First-principles data

The Se–vacancy pair in diamond cubic silicon (Fd-3m, #227) (charge -1, spin 1/2, about Cs symmetry, nucleus: Si with 3 Si at 2.36 to 2.43 Å, with the most spin, mean of 2 alike) was studied in PBEsol on HSE06 geometries (remark: not a gapped ground state in this method; sensitive to the k-mesh; the isotropic part lacks core polarization), where its ²⁹Si a_iso equals -267 MHz and its A_dip(²⁹Si) (A∥ = A_iso + 2A_dip) equals -10.3 MHz.